HSE06-D3(BJ)//r2SCAN+rVV10 predicts that a full inhibitor layer of dichlorodimethylsilane (bound by SiMe2Cl2 + H* → SiC2H6Cl* + HCl) on amorphous HfO2 surface bearing 6.7 OH groups per nm² (inhibitor coverage 3.3 nm⁻² (molecules), 1.19 nm² cell) (remark: r2SCAN+rVV10 missed its lab check on layers' densities and losses; one patch of a glass that a learned potential made) has a mean per-molecule reaction energy (ΔE) of -0.48 eV.